First-principles data

We ran HSE06-D3(BJ)//r²SCAN+rVV10 on the reaction O-GaEt2* + O3 → O-GaEt(CH2CH2-OOOH)* (oxidant's insertion; following O-H* + GaEt3 → O-GaEt2* + C2H6; the grafted Ga is bonded to one O and one OH of the surface) on α-cristobalite SiO2(101) with 4.9 single silanols per nm² (1.63 nm² cell) (remark: not checked against measurements; an electron probably moves on adsorption; the surface has already gained unpaired spins) and found that its adsorption energy before reaction (negative if bound) is -0.89 eV.

When a Sr-on-Hf substitution neighboring a W-on-Hf substitution in monoclinic HfO2 in P21/c (charge -1, spin 1/2, about C1 symmetry, nucleus: Sr with 7 O at 2.28 to 2.46 Å, part of the defect, 3.32 Å from the atom with the most spin) is calculated with HSE06 hybrid DFT (remark: the isotropic part lacks core polarization), the principal ⁸⁷Sr hyperfine value (smallest in size) is -1.60 MHz, the principal ⁸⁷Sr hyperfine value (middle in size) is -1.67 MHz and the principal ⁸⁷Sr hyperfine value (largest in size) is -2.37 MHz.